Computed values

oxygen vacancy (V_O) close to the interface between amorphous Al2O3 and amorphous InGaZnO4, 0.6 Å into the amorphous Al2O3 from interface 1 / HISS (remark: one site in one model; one charge is only metastable; a lower structure may be missing; the same calculation in HSE06 missed its lab check) / ε(+2/0) − E_VBM, a-InGaZnO4 5.06 eV
N_O with an additional F near the a-SiO2/a-InGaZnO4 interface, model 2, 1.5 Å into the amorphous InGaZnO4 from interface 1 / HISS (remark: one site in one model; a metastable level in HSE06; includes a wider rearrangement of the stack; the same calculation in HSE06 missed its lab check) / ε(+2/+1) − E_VBM, a-InGaZnO4 2.01 eV / ε(+1/0) − E_VBM, a-InGaZnO4 1.67 eV
an O vacancy with added 2 H near the interface of amorphous HfO2 on amorphous InGaZnO4, 5.7 Å into the amorphous HfO2 from interface 1 / r2SCAN meta-GGA (remark: one site in one model; one charge is only metastable; the passivant doesn't stay bonded at the defect; includes a wider rearrangement of the stack; the same calculation in HSE06 missed its lab check) / ε(+4/+2) − E_VBM, a-InGaZnO4 2.45 eV